Simulation summary

compound & symmetry & system & functional & remark & result \\
\hline
Si substituting for Mo at the coincidence interface of tetragonal MoSi2(110) with Si-terminated 3C-SiC(111) & - & substituting for Mo 2.8 Å from the interface plane, one antisite atom per 0.71 nm², matched at 4:9 surface cells, rotated by 0.1°, SiC strained by -2% and -2.3% & r2SCAN meta-GGA & not checked against measurements; an idealized interface, with no sites tried inside the SiC & segregation energy from a substitutional site in bulk MoSi2 (negative if bound) -2.03 eV \\
methylated a-SiO$_{2}$ (SiOCH model) with 2.8 Si-CH$_{3}$ and 1.4 OH per nm² & - & reaction O-[C3H9Si]* + Ir(acac)3 → O-Ir(acac)2* + [C3H9Si]acac (Ir(acac)3 = tris(acetylacetonato)iridium) at a full inhibitor layer of (dimethylamino)trimethylsilane (bound by SiMe3(NMe2) + H* → SiC3H9* + C2H7N; 0.7 per nm²), 1.45 nm² surface unit cell & HSE06-D3(BJ)//r2SCAN+rVV10 & not checked against measurements; crowded by its periodic images; from a constrained structure, not a true saddle; one patch of a glass that a learned potential made; the slab may have a lower form & activation barrier (from the adsorbed state) 4.46 eV \\
surface-bound CH$_{3}$NCNCH$_{3}$ on silicon-terminated CoSi$_{2}$(111) & - & - & rev-vdW-DF2 & - & zero-point energy change on adsorption 0.07 eV; net Bader charge on the adsorbate -1.24 e; work function change on adsorption (one adsorbate per 1.12 nm²) -1.02 eV; highest harmonic wavenumber of the adsorbate 3034 cm-1 \\
Pca2_1 HfO$_{2}$ (100) slab in vacuum (6 cation layers) & - & top and bottom surfaces each losing 1 O per 25 Å² cell and gaining 2 Cl per O lost, polar direction c & r2SCAN+rVV10 & not checked against measurements & mean cation Bader charge in cation layer 1 (counted from the surface, mean of both faces) 2.56 e; mean cation Bader charge in cation layer 2 (counted from the surface, mean of both faces) 2.65 e; mean cation Bader charge in cation layer 3 (counted from the surface, mean of both faces) 2.66 e \\
(2×1)-reconstructed Si(100) carrying one Cl on every dimer atom & - & etch step (*Si)SiCl3 + Cl2(g) → *SiCl + SiCl4(g) (Cl2 breaking the last Si-Si back bond; once the site has reacted with 2 Cl2; Ge in place of one of the site's Si neighbours), surface unit cell of 1.18 nm² & r2SCAN+rVV10 & not checked against measurements; includes the strain of a crowded layer & reaction energy (from the separated reactants to the separated products) -4.53 eV \\
amorphous WO$_{3}$ with 4.1 OH/nm² (model of the native oxide on W) & - & trimethoxy(propyl)silane adsorbed, 1.46 nm² supercell, gas pressure 10 Pa & transition-state theory on optB88-vdW//r2SCAN+rVV10 & not checked against measurements; one patch of a glass that a learned potential made & log10 of the equilibrium fractional coverage by the intact molecule, ignoring reactions (250 °C) -3.1 \\
single gas-phase pair of neutral Na and Pb atoms & - & lowest state found, impact parameter b = 0, vs. E$_{cm}$ & scalar-relativistic LDA & not checked against measurements; lacks spin-orbit coupling, which matters here & distance of closest approach (at 1 eV) 2.043 Å; distance of closest approach (at 3 eV) 1.871 Å; distance of closest approach (at 10 eV) 1.595 Å; distance of closest approach (at 30 eV) 1.319 Å; distance of closest approach (at 100 eV) 1.037 Å \\
a-In–Ga–Zn–O with cation ratio In:Ga:Zn = 1:1:2 & - & In atom (with a share of the trapped electrons; neighbours O at 2.14, 2.27, 2.31 and 2.50 Å; nearest metal In at 2.93 Å; 2.01 Å from the defect) at an O vacancy (charge 0; the missing O was bonded to 2 In and 1 Ga; nearest metals In at 2.0 Å, In at 2.4 Å, Ga at 2.6 Å, Zn at 3.1 Å and In at 3.8 Å) & LAK on r2SCAN geometries & such values missed their lab check, which had only other elements; a learned potential made the glass & quadrupole coupling C_Q of ¹¹⁵In -318 MHz; field-gradient asymmetry η 0.19 \\
wurtzite GaN & - & As at the Ga position (As$_{\mathrm{Ga}}$), charge state 0, 1×10²⁰ defects per cm³ & r2SCAN + T-matrix and Boltzmann transport & this method missed its lab check & mean phonon-defect scattering rate (1 THz) 0.13 ns⁻¹; mean phonon-defect scattering rate (1.5 THz) 0.82 ns⁻¹; mean phonon-defect scattering rate (2 THz) 3.7 ns⁻¹; mean phonon-defect scattering rate (3 THz) 67 ns⁻¹; mean phonon-defect scattering rate (4 THz) 69 ns⁻¹; mean phonon-defect scattering rate (6 THz) 54 ns⁻¹ \\
F on O's site in amorphous In-Zn oxide (In:Zn = 5:1) & - & at an O site originally bonded to In at 2.04 Å, In at 2.06 Å, In at 2.08 Å, Fermi level at the conduction band minimum, against ½F2 and ½O2 & HSE06 hybrid DFT & a learned potential made the glass; not checked against measurements; one site in one model; a lower form of another sort isn't counted & formation energy (charge +1) -1.56 eV \\
amorphous In-Ga oxide (In:Ga = 1:2) & - & O atom (neighbours Ga at 1.86 Å (which has 5 O), Ga at 1.90 Å (5 O), In at 2.12 Å (4 O); 3.18 Å from the defect) at an O vacancy (charge +1; the missing O was bonded to 1 In and 3 Ga; nearest metals In at 2.0 Å, Ga at 2.1 Å, Ga at 2.2 Å, Ga at 2.4 Å and Ga at 3.1 Å) & HSE06 on r2SCAN geometries & not checked against measurements; a learned potential made the glass; this form is never the stable one in HSE06 & isotropic ¹⁷O hyperfine coupling -88.0 MHz; principal ¹⁷O hyperfine value (smallest in size) -75.0 MHz; principal ¹⁷O hyperfine value (middle in size) -75.0 MHz; principal ¹⁷O hyperfine value (largest in size) -113 MHz \\
P21/c monoclinic phase of ZrO$_{2}$ with Ba dopants at 3.12% of cation sites and charge-neutralizing O vacancies at 1.56% of sites & - & Zr$_{31}$BaO$_{63}$ SQS supercell, one configuration, matched to the polar phase's (111) plane at +1% biaxial strain, own lowest-energy orientation & r2SCAN+rVV10 & not checked against measurements & energy relative to the polar Pca21 film 22.9 meV per formula unit \\
bixbyite In$_{2}$O$_{3}$ & - & C-F pair (C$_{\mathrm{O}}$–F$_{\mathrm{O}}$), ground-state configuration in each charge state & DD-r2SCAN & the pair may not be bound; not checked against measurements & lowest principal value of the elastic dipole (positive if it expands the crystal) (charge +3, Fermi level at the valence band top) 9.3 eV; middle principal value of the elastic dipole (positive if it expands the crystal) (charge +3, Fermi level at the valence band top) 19.8 eV; highest principal value of the elastic dipole (positive if it expands the crystal) (charge +3, Fermi level at the valence band top) 22.6 eV \\
SiCl$_{2}$ + AsH$_{3}$ dissociation channel of the isolated SiCl$_{2}$(AsH$_{3}$) molecule & - & - & B2GP-PLYP-D3(BJ)//ωB97X-D3(BJ) & not checked against measurements & bond dissociation energy at 0 K 0.26 eV \\
CH$_{3}$CH$_{2}$CH$_{2}$CH/Pt(111) adsorption system & - & - & RPBE//rev-vdW-DF2 & the same calculation in rev-vdW-DF2 missed its lab check & formation energy (against CH4(g) and H2(g)) 3.56 eV \\
initially bare β-Si$_{3}$N$_{4}$(10-10) surface at an adsorbed Cl coverage of 1.5 nm⁻² & - & reaction HCl(g) → Cl(surface) + 1/2 H2(g), surface unit cell of 1.32 nm² & r2SCAN+rVV10 & not checked against measurements; a rebuilt layer, which a real surface needn't reach & mean reaction energy (from zero up to this coverage) -2.41 eV \\
the gas-phase reaction W(vinyl)Cl5 → WCl5 + vinyl & - & - & CCSD(T)//PBE0-D3(BJ) & not checked against measurements; spin-orbit coupling is treated only roughly & bond dissociation enthalpy at 298 K 133.1 kJ/mol \\
HfO$_{2}$/SiO$_{2}$:N/Si(001) & - & O atom (bonded to 1 Si at 1.62 Å and 2 Hf at 2.11 to 2.31 Å; 0.2 Å into the amorphous SiO2 from the SiO2/HfO2 interface nearest the channel's lower face) in a stack & HSE06 hybrid DFT & one small model of the interface & intrinsic-atomic-orbital (IAO) charge of O (ground state) -0.86 e \\
bare Mo(110) slab & - & Mo(CO)6 adsorbed on a full inhibitor layer of ethanethiol (bound by EtSH → C2H5S* + ½ H2; 5.9 per nm²), 1.54 nm² surface unit cell & transition-state theory on r2SCAN+rVV10 & not checked against measurements; with estimated vibrations & log10 of the rate constant of molecular desorption in s⁻¹ (150 °C) 12.3 \\
hexagonal wurtzite AlN(0001) slab between the Ti-terminated (111) surfaces of two TiN electrodes shorted together & - & 10 cation planes thick, rock-salt TiN strained to fit the film, abrupt single-domain model, at the interface that the polarization points away from & r2SCAN+rVV10 & not checked against measurements & areal density of contacts from the film's N to the electrode's Ti 12.0 per nm²; shortest length of contacts from the film's N to the electrode's Ti 2.03 Å; mean length of contacts from the film's N to the electrode's Ti 2.03 Å; areal density of contacts from the film's Al to the electrode's Ti 36.0 per nm²; shortest length of contacts from the film's Al to the electrode's Ti 3.17 Å; mean length of contacts from the film's Al to the electrode's Ti 3.17 Å \\
reaction Ti(N(CH3)2)2Cl2(g) + 3 Al(CH3)3(g) → Al3Ti(s) + 2 CH3NCH2(g) + 9/2 C2H6(g) + 2 HCl(g) & - & - & ωB97M(2) with measured sublimation enthalpies and rev-vdW-DF2's formation energy of the solid & the same calculation in ωB97M-V missed its lab check & reaction enthalpy at 298 K 1.80 eV \\
γ-InSe & R3m, #160 & N at the Se position (N$_{\mathrm{Se}}$), site 3a, first coordination shell 3 × In, average site–In distance 2.65 Å & DD-RSH-CAM & this method missed its lab check & highest stable charge 0.00 e; lowest stable charge -1 e \\
the reaction CNH2* → CNH* + H* on Si-terminated NiSi2(111) & - & - & r2SCAN+rVV10//rev-vdW-DF2 & not checked against measurements & reaction energy (each species adsorbed separately) -0.29 eV \\
Ge(110) covered with hydrogen except at the reacting site & - & band of the antisymmetric deformation of GeH3 bonded to Ge (2 modes per cell) at the reacting site after the step GeH4(g) → GeH3* + H* (at two bonded surface atoms (bare Ge and bare Ge)), 1.4 nm² supercell & r2SCAN+rVV10 & the product may have lower forms & harmonic wavenumber of the band's lowest mode 871 cm-1; harmonic wavenumber of the band's highest mode 875 cm-1 \\